Calculated properties

DFT-HSE06 run on monoclinic In₃GaAl₂P₆ (Pm, #6), neutral P vacancy (site 2 of 6), 24 atoms per supercell (remark: doubtful: a missing or small moment may come from starting with too little spin, or none) finished: computed width of the largest electronic gap close to EF = 0.993 eV, computed highest occupied to lowest unoccupied eigenvalue gap = 0.000 eV, total magnetization of the cell = 0.000 Bohr magnetons, largest on-site spin moment = 0.000 Bohr magnetons
DFT-r2SCAN run on trigonal Mg₃HgZn₄Te₈ (P3m1, #156), neutral Zn vacancy (site 1 of 4), 48 atoms per supercell (remark: doubtful: the moment doesn't fit the electron count, so bands are partly filled on this k-mesh) finished: computed width of the largest electronic gap close to EF = 0.894 eV, computed highest occupied to lowest unoccupied eigenvalue gap = 0.000 eV
B1WC run on 3R-indium monoselenide, Ta on the In site (site 2 of 2), 1 of 14 replaced finished: computed width of the largest electronic gap close to EF = 0.703 eV, computed highest occupied to lowest unoccupied eigenvalue gap = 0.703 eV, total magnetization of the cell = 1.996 Bohr magnetons, largest on-site spin moment = 1.152 Bohr magnetons; vs lab value: undoped InSe (γ, R3m): band gap 1.29 eV
DFT-PBEsol run on monoclinic ScAl₂N₃ (Cm, #8), C on the N site (site 2 of 6), 16.7% C doping (remark: doubtful) finished: computed width of the largest electronic gap close to EF = 1.951 eV